## polar orthorhombic (Pca21) HfO2 with Be on 3.12% of the cation sites and compensating vacancies on 1.56% of the O sites, (001) thin film under +2% biaxial strain, one quasirandom Hf31BeO63 supercell
r²SCAN results
remark: not checked against measurements
lattice parameter a: 5.353 Å
b-axis length: 5.146 Å
unit-cell parameter c: 4.998 Å

## wurtzite GaN with 50% Sc on the cation sublattice, (0001) thin film under +3% biaxial strain, one quasirandom Ga24Sc24N48 supercell
GGA-PBEsol results
remark: not checked against measurements
lattice parameter a: 3.482 Å
unit-cell parameter c: 4.792 Å

## wurtzite GaN with 4.17% In on the cation sublattice, unstressed, disorder represented by a single Ga46In2N48 quasirandom cell
HSE results
remark: not checked against measurements
lattice parameter a: 3.199 Å
unit-cell parameter c: 5.200 Å

## scandium digermanide (ScGe2) in Cmcm, No. 63
r²SCAN results
lattice parameter a: 3.8665 Å
b-axis length: 15.0658 Å
c-axis length: 3.7867 Å